Computed values

Crystal  Symmetry  System  Theory  Remark  Result  observed
MoRu4Co3  Cmm2  W-on-Mo substitution, 1 in 4  r²SCAN  -  cell parameter a 5.332 Å; lattice parameter b 8.314 Å; cell parameter along the c axis 4.605 Å; average distance from the impurity site to the 12 nearest atoms 2.635 Å; change in average atomic volume 0.080 %  -
WCr2  -  (001)-oriented slab, about 13 Å thick, with Mn for the outermost Cr  MS1  -  N(E) within ~0.2 eV of E_F 0.666 states/eV per atom  -
B20 RuGe  -  -  AM05  -  calculated energy gap between occupied and unoccupied states 0.120 eV  -
ordered LaTe0.5Se0.25S0.25  P2/m  P-on-Se substitution, 1 in 4  r²SCAN  doubtful: the average over energy may be far from the value at the Fermi level itself, and can even change the other way  N(E) within ~0.4 eV of E_F 0.473 states/eV per atom  -
rutile SnO2  -  Na-on-Sn substitution, 12.5% Na  DD-r2SCANH  doubtful  calculated largest eigenvalue gap in the neighborhood of the Fermi level 0.990 eV  undoped SnO2 (rutile, P42/mnm): band gap = 3.5 eV
CaPt4Au8  C2/m  Ag-on-Au substitution (next to 6 Au and 4 Pt), 1 in 16  vdW-DF3-opt1  doubtful: it includes the strain energy of another functional's geometry  substitutional energy 0.0 eV  -
Zr2PtS6  P-3m1  V substituting for Pt, 1 in 4  PBE0  -  total spin magnetic moment of the cell 1 Bohr magnetons; highest spin moment of any atom 1.455 Bohr magnetons  -
ordered In0.5Ga0.375Al0.125Sb  Pm  Hg-on-Ga substitution (site 1 of 3), 1 in 6  r²SCAN  -  substitutional energy 0.8 eV  -
ZnSb2  P21/c  -  r²SCAN  -  volume 31 A^3/atom  -
SrPtAs  I41md  -  r²SCAN  -  N(E) within ~0.2 eV of E_F 0.370 states/eV per atom  -
MgCo  Fd-3m  -  LDA  doubtful: it includes the strain energy of another functional's geometry  ΔE_f 0.0 eV atom⁻¹  -
YbPb3  Pm-3m  (111) face, 8.3 Å film  BLYP  doubtful: it includes the strain energy of another functional's geometry  surface formation energy 0.2 J m⁻²  -